Calculated properties

With BEEF-vdW, we obtain for the (1 0 0) face of tetragonal MgPd₅Zn₂ in I4/mmm (10.2 Å film) a density of states within about 0.2 eV of the Fermi energy of 0.219 states/eV per atom. Calculations on the (1 1 0) face of tetragonal InAu₂Sb in P4/mmm (8.4 Å film) with PBEsol (remark: doubtful) yield a density of states within about 0.2 eV of the Fermi energy of 0.358 states/eV per atom.